Simulation summary

formula	symmetry	case	theory	remark	result
H interstitial in amorphous In-Ga-Zn-O (In:Ga:Zn = 1:1:2)	-	mean over sites, Fermi level at the conduction band minimum, against ½H<sub>2</sub>	HSE06	a learned potential made the glass; not checked against measurements; some of its traps are shallow in r2SCAN, and may ionise in a larger cell	E^f (q = -1) 0.56 eV
monoclinic hafnium(IV) oxide	P2<sub>1</sub>/c	As incorporated on the O sublattice, threefold-coordinated O site, charge state -1, As displaced off-site on relaxation	PBEsol	-	on-site spring constant k<sub>min</sub> of arsenic in the most compliant direction 9.7 eV/Å²; on-site force constant of As along the intermediate principal axis 11.7 eV/Å²; on-site force constant of As along the stiffest direction 30.0 eV/Å²
slab model of the orthorhombic Pca21 Hf<sub>0.5</sub>Zr<sub>0.5</sub>O<sub>2</sub> (001) surface (free-standing, 12 cation layers)	-	spontaneous polarization along c, Hf and Zr on alternating atomic planes, 1 F⁻ per 26 Å² added at the positive surface with an equal number of O exchanged for F at the negative one	r²SCAN+rVV10	not checked against measurements	average cation Bader charge in cation layer 1 (counted from the positive polar surface) 2.64 e; average cation Bader charge in cation layer 2 (counted from the positive polar surface) 2.67 e; average cation Bader charge in cation layer 3 (counted from the positive polar surface) 2.67 e; average cation Bader charge in cation layer 4 (counted from the positive polar surface) 2.67 e; average cation Bader charge in cation layer 5 (counted from the positive polar surface) 2.67 e; average cation Bader charge in cation layer 6 (counted from the positive polar surface) 2.67 e
carbon	Fd-3m	tensile axis ∥ [100], all other σ<sub>ij</sub> = 0	HSE06 on r²SCAN geometries	on a coarse k-mesh that may miss the band edges	energy gap E<sub>g</sub> at the strain of maximum r2SCAN stress 0.90 eV
intermetallic MgAl<sub>2</sub>	I4<sub>1</sub>/amd	monocrystalline with (100) top facet, current flow along [010], zero surface specularity	r²SCAN + a Boltzmann size-effect model	not checked against measurements; its bulk resistivity comes from a calculation that missed its lab check	ρ<sub>film</sub> (5 nm, 295 K) 11.4 μΩ-cm; ρ<sub>film</sub> (10 nm, 295 K) 8.49 μΩ-cm; ρ<sub>film</sub> (20 nm, 295 K) 6.93 μΩ-cm
gas-phase reaction MoOF4 + Si(CH3)(OSiH3)3 → Mo(OSi(OSiH3)3)(CH3)F4	-	second reactant: a molecular model of a methyl; surface modeled: a low-k organosilicate	ωB97M-V//ωB97X-D3(BJ)	-	quantum tunnelling correction factor at 100 °C from the Eckart model for the highest transition state 1; quantum tunnelling correction factor at 200 °C from the Eckart model for the highest transition state 1; quantum tunnelling correction factor at 300 °C from the Eckart model for the highest transition state 1; quantum tunnelling correction factor at 400 °C from the Eckart model for the highest transition state 1
isolated Hf adatom on free-standing graphene containing a Stone-Wales defect	-	-	r²SCAN+rVV10	not checked against measurements	energy barrier for passing through the monolayer from the landing site 3.32 eV
periclase (magnesium monoxide)	-	F incorporated on the O sublattice, N<sub>defect</sub> = 1e20 cm^-3, charge state +1, free-carrier scattering omitted	HSE06 (partly with r²SCAN force constants) + T-matrix and Boltzmann transport	the same calculation in r2SCAN missed its lab check on dopants that give free carriers; the defect's scattering is probably a little low	relative decrease in lattice thermal conductivity κ<sub>L</sub> at 300 K 8.8 %; 1/κ<sub>defective</sub> − 1/κ<sub>pristine</sub> at 300 K 1.8 m K/kW
wurtzite GaN containing 8.33 at.% boron relative to total cations	-	(0001) film with ε<sub>xx</sub> = ε<sub>yy</sub> = +2% in the film plane, one Ga<sub>44</sub>B<sub>4</sub>N<sub>48</sub> SQS supercell, all dipoles reversed together via the layered hexagonal structure	PBEsol	the same calculation in r2SCAN+rVV10 missed its lab check; real films switch at far lower fields	theoretical intrinsic coercivity from the steepest slope of the polarization-reversal path, forward 35.4 MV/cm; backward intrinsic coercive field (maximum-slope estimate from the switching path) 35.6 MV/cm
MoI3 adsorbed on Mo/N-terminated β-Mo2N(001)	-	-	detailed balance with unit sticking on r²SCAN+rVV10//rev-vdW-DF2	the same calculation in rev-vdW-DF2 missed its lab check on binding energies; some starts fell apart, so it may be short-lived	log10(k<sub>des</sub>/s⁻¹) at 200 °C -42.5; log10(k<sub>des</sub>/s⁻¹) at 300 °C -31.9; log10(k<sub>des</sub>/s⁻¹) at 400 °C -24.6
bare (110) face of RuAl	-	surface Ru atom (bonded to H, 6 Al and 4 Ru; level with the adsorbate-free surface's top heavy atom) beside reacted SiMe3(NHSiMe3) (split into C5H16NSi2 (on Ru) and CH3 (on Ru)), adsorbed at an areal density of 1.00/nm²	r²SCAN+rVV10	other products may be lower	Ru-H bond distance 2.06 Å; length of the shortest ruthenium–aluminum bond 2.56 Å; maximum Ru–Al bond length 2.59 Å; shortest Ru–Ru bond 2.99 Å; longest Ru–Ru bond length 3.04 Å
non-crystalline In–Ga–Zn oxide with [In]:[Ga]:[Zn] = 5:1:6	-	O atom (bonded to 2 In and 2 Zn; 3.37 Å from the defect) at an O vacancy (charge 0; the missing O was bonded to 1 In and 3 Zn; nearest metals In at 1.5 Å, Zn at 1.8 Å, Zn at 1.9 Å, Zn at 2.6 Å and Zn at 3.0 Å)	r²SCAN	not checked against measurements; a learned potential made the glass; with the core hole its sign may differ	initial-state O 1s core-level binding energy shift relative to the O average in the defect-free film -0.04 eV; initial-state chemical shift of the O 1s XPS binding energy from the same atom's defect-free value 0.09 eV
amorphous SiO2 on amorphous InGaZnO4 (model 2)	-	In atom (bonded to 5 O at 2.00 to 2.47 Å; 0.1 Å into the amorphous InGaZnO4 from the interface) in a stack	HSE06 ΔSCF	atoms' shifts narrowly missed their lab check; one small model of the interface	ΔBE(In 3d) vs. the amorphous InGaZnO<sub>4</sub> interior mean 0.44 eV
gas-phase electron–TaOCl<sub>3</sub> collision process yielding the TaOCl<sub>2</sub>⁺ fragment ion, a neutral Cl atom and 2 free electrons	-	-	r²SCAN-D4//ωB97X-D3(BJ)	not checked against measurements	thermochemical reaction threshold ΔE(0 K) 13.57 eV
reaction of H<sub>2</sub>O<sub>2</sub> with YF<sub>2</sub>(H<sub>2</sub>O)–OY(OH)<sub>2</sub>(H<sub>2</sub>O) (model compound for Y<sub>2</sub>O<sub>3</sub>) in water that cleaves the Y–O linkage but not the reagent's O–O bond	-	3 additional explicit water molecules, 1 M etchant, pathway in which the metal first binds the incoming group	ωB97M-V/C-PCM//B3LYP-D4	this method missed its lab check; the metal has fewer neighbors than in many solids, so may react far more easily than its film; the metal may hold too few waters; ωB97M-V's barriers on metals are below measured ones; forms with a further bridge, which can be much lower, were left out	ΔG‡ at 25 °C (maximum rise in G from the reactants or any prior minimum) 55.8 kJ/mol; per-bond log10 TST rate (rate in s⁻¹) for 1 M etchant at T = 25 °C 3.0
Rh5B4	P63/mmc	r2SCAN structure	PBEsol	-	average Fermi velocity 4.13 ×10⁵ m/s
a 6-atom Ta cluster on bare TiN(111), ending in Ti	-	lowest heaped or upright form	PBEsol	the slab's magnetism may be an artefact	minimum Ta–Ta distance within the cluster 2.59 Å; min. distance to a surface titanium atom 2.57 Å; cluster charge by Bader (QTAIM) partitioning -2.25 e; Hirshfeld-partitioned net spin moment on the supported cluster 0.0 μB; adhesion energy relative to the free cluster frozen in its supported geometry (positive = bound) 20.14 eV
fluorinated wurtzite ZnO(10-10), with 11.9 F per nm²	-	band of the symmetric Zn-F stretch of F bonded to two Zn (mixed with the skeletal bend at Zn bonded to two F and two O; 4 modes per cell), 1.3 nm² per periodic cell	rev-vdW-DF2	-	average length of the bonds undergoing the stretching vibration 1.955 Å
CaF2-type cobalt disilicide	-	Ge incorporated on the Co sublattice	r²SCAN	not checked against measurements	relaxation volume ΔV<sub>rel</sub> 10.5 Å3; rate of change of formation energy with (001) in-plane biaxial tensile strain -103 meV/%; formation energy change per unit tensile strain under [100] uniaxial stress -32 meV/%
amorphous Si3N4 with 4.3 NH2 and 4.3 NH per nm²	-	reaction [C2F3O2]* + Hf(NMe2)4 → NMe2* + [C2F3O2]Hf(NMe2)3 (Hf(NMe2)4 = tetrakis(dimethylamido)hafnium) at a full inhibitor layer of CF3COOH (bound by CF3COOH + NH2* → C2O2F3* + NH3; 3.4 per nm²), less one molecule per cell,, 1.16 nm² cell	r²SCAN+rVV10	not checked against measurements; its edge-sharing tetrahedra may be unusually reactive; one patch of a glass that a learned potential made; the slab has a lower form	reaction energy from the separated reactants to the adsorbed products -1.43 eV; overall energy change of reaction from isolated reactants to isolated products -0.84 eV
wolfram	Im-3m	pure shear stress on the (001) plane in the [100] direction	r²SCAN	-	true shear stress at a shear strain of 1.4% 2.20 GPa; true shear stress at a shear strain of 3.5% 5.36 GPa; true shear stress at a shear strain of 7% 10.9 GPa; true shear stress at a shear strain of 10.5% 16.1 GPa; true shear stress at a shear strain of 14% 21.1 GPa; true shear stress at a shear strain of 17.5% 25.2 GPa
amorphous In-Ga oxide (In:Ga = 1:1)	-	Ga atom (bonded to 5 O at 1.82 to 2.17 Å), defect-free, quenched sample 2	HSE06 on r²SCAN geometries	such values missed their lab check; a learned potential made the glass	gallium-71 quadrupolar coupling C_Q -13.5 MHz
TS structure for the gas-phase reaction between WF<sub>6</sub> and B(OH)(OSiH<sub>3</sub>)<sub>2</sub> forming W(OB(OSiH<sub>3</sub>)<sub>2</sub>)F<sub>5</sub> with loss of HF	-	singlet path; second reactant: a molecular model of boron's hydroxyl; surface modeled: silica	ωB97X-D3(BJ)	-	d(W–F) of the breaking bond 2.22 Å; Mayer bond order of the breaking W–F bond 0.46; d(H–O) of the breaking bond 1.29 Å; Mayer bond order of the breaking H–O bond 0.31; distance between the W and O atoms of the bond being made 2.02 Å; Mayer's bond order for the nascent tungsten-oxygen bond 0.77
wurtzite AlN with Zn on 6.25% of the cation sites and compensating vacancies on 2.08% of the N sites	-	stress-free, one quasi-random Al45Zn3N47 cell	r²SCAN+rVV10	-	mean in-plane Born effective charge of Al (plane normal to c) 2.53 e; average Born effective charge of Al along the c axis 2.67 e; mean in-plane Born effective charge of Zn (plane normal to c) 1.63 e; average Born effective charge of Zn along the c axis 1.92 e; mean in-plane Born effective charge of N (plane normal to c) -2.52 e; average Born effective charge of N along the c axis -2.68 e